Computed values

Within r²SCAN+rVV10, hexagonal GaTlSSe (No. 187) (remark: without LO-TO splitting) is found to have a highest zone-center phonon frequency of 319 cm-1. L12 Rh3Zr (No. 221) was studied in SevenNet-0 (machine-learned potential) (remark: without LO-TO splitting), where its highest zone-center phonon frequency equals 143 cm-1.